Simulation summary

Within r2SCAN with spin–orbit coupling, n-type conduction in AlSiP (R3m) is found to have a thermopower S with 1e+18 carriers/cm³ at 900 K of -695 μV/K, a thermopower S with 1e+19 carriers/cm³ at 900 K of -498 μV/K, a thermopower S with 1e+20 carriers/cm³ at 900 K of -302 μV/K and a thermopower S with 1e+21 carriers/cm³ at 900 K of -116 μV/K.
N-type conduction in Ca4GeS5 (I4) was studied in HSE06 with spin–orbit coupling, where its max. power factor/τ (Seebeck magnitude ≥ 100 μV/K, T = 300 K) equals 11 ×10¹⁰ W/(m K² s) and its max. power factor/τ (Seebeck magnitude ≥ 100 μV/K, T = 600 K) equals 38 ×10¹⁰ W/(m K² s).
BaYCuS3 (barium yttrium copper sulfide) (Cmcm) was studied in r2SCAN, where its highest lattice vibrational frequency equals 333 cm^-1, its highest zone-center longitudinal optical phonon frequency equals 333 cm^-1, its arithmetic mean of the phonon frequencies equals 173 cm^-1, its first-moment Debye temperature equals 333 K, its width of the largest phonon bandgap equals 14 cm^-1 and its zero-point energy equals 32.3 meV/atom.
Within r2SCAN, intermetallic CoAl3 (Pnma) is found to have a highest lattice vibrational frequency of 438 cm^-1, an arithmetic mean of the phonon frequencies of 261 cm^-1, a first-moment Debye temperature of 500 K, a width of the largest phonon bandgap of 0 cm^-1, a zero-point energy of 48.5 meV/atom and a constant-volume specific heat capacity at 298 K of 0.619 J/(g K).
YPd2O4 (yttrium palladium oxide) (I41/a) was studied in r2SCAN, where its per-axis rms displacement of Y atoms from equilibrium at 298 K equals 0.070 Å, its per-axis rms displacement of Pd atoms from equilibrium at 298 K equals 0.066 Å and its per-axis rms displacement of O atoms from equilibrium at 298 K equals 0.077 Å.
U2AsN2 (P-3m1) was studied in r2SCAN, where its net magnetic moment μ equals 0.6 Bohr magnetons per atom.
Within r2SCAN, ZnAlAsS (R3m) (at T = 600 K) is found to have a phonon thermal conductivity in the a direction inside one 100 nm grain of 4.5 W/mK, a κL along b in a single 100 nm grain of 4.5 W/mK and an intragranular κ_lat along the c axis (grain size 100 nm) of 4.0 W/mK.
Cd2TeSe (P-4m2) was studied in r2SCAN, where its hole Fröhlich polaron binding energy equals 17 meV and its Fröhlich polaron binding energy Ep (electron) equals 7 meV.
monoclinic silicon arsenide was studied in r2SCAN+rVV10 (remark: without LO-TO splitting), where its top zone-centre optical mode equals 520 cm^-1.
N-type conduction in orthorhombic zinc germanium nitride (Pna21) was studied in r2SCAN with spin–orbit coupling, where its thermopower S with 1e+18 carriers/cm³ at room temperature equals -288 μV/K, its thermopower S with 1e+19 carriers/cm³ at room temperature equals -117 μV/K and its thermopower S with 1e+20 carriers/cm³ at room temperature equals -31 μV/K.
Within r2SCAN with spin–orbit coupling, Ca4AsPO (I4mm) is found to have a thermoelectric power of the undoped crystal at 900 K with density-of-states scattering of -837 μV/K.
Within r2SCAN with spin–orbit coupling, electrons in Ga4SnO8 (C2/m) is found to have a thermopower S with 1e+18 carriers/cm³ at 600 K of -420 μV/K, a thermopower S with 1e+19 carriers/cm³ at 600 K of -228 μV/K and a thermopower S with 1e+20 carriers/cm³ at 600 K of -78 μV/K.
Within r2SCAN, Na2Cu2TeO6 (C2/m) (at 600 K) is found to have a κL along a of 3.0 W/mK, a κL along b of 5.1 W/mK and a lattice thermal conductivity along the c axis of 2.0 W/mK.
Within HSE06 with spin–orbit coupling, n-type conduction in AgCuIn2Te4 (silver copper indium telluride) (I-4) is found to have a thermopower S with 1e+18 carriers/cm³ at 600 K of -272 μV/K, a thermopower S with 1e+19 carriers/cm³ at 600 K of -116 μV/K and a thermopower S with 1e+20 carriers/cm³ at 600 K of -78 μV/K.
Within r2SCAN+rVV10, Ba4ZrAs4 (P42/nmc) (at 600 K) is found to have a cubic anharmonic force as a percentage of the harmonic force at classical thermal displacements of 27, a four-phonon percentage of the total scattering rate of heat-carrying phonons of 12 and a percentage of κ_lat carried by phonon coherences of 24.
Hole carriers in Ba2NCl (R-3m) was studied in HSE06 with spin–orbit coupling, where its peak thermoelectric power factor per relaxation time at room temperature equals 19 ×10¹⁰ W/(m K² s), its peak thermoelectric power factor per relaxation time at 600 K equals 30 ×10¹⁰ W/(m K² s) and its peak thermoelectric power factor per relaxation time at 900 K equals 35 ×10¹⁰ W/(m K² s).